Computed values

Ba4Cu3ScO9 (space group Pm-3n), at 300 K by DFT-r2SCAN → frequency below which phonons contribute 50% of κL in 100 nm grains 65 cm⁻¹, frequency below which phonons contribute 90% of κL in 100 nm grains 177 cm⁻¹
Pd2Ga3 (space group P-3m1) by DFT-r2SCAN → a-axis plasma energy 5.9 eV, Drude plasma energy ħω_p in the c direction 4.5 eV